gallium nitride, rhodium dopant on a gallium site, total magnetic moment 0 μB for q = +2 and 1 μB for q = +1; DD-r2SCAN (remark: such barriers missed their lab check, and real ones can be far lower); Marcus barrier for conduction-band electron capture by the +2 charge state: 1.66 eV; classical barrier to hole trapping by the defect in charge state +1, from configuration-coordinate curves: 0.09 eV; Marcus-theory energy barrier to hole capture, initial charge +1: 0.07 eV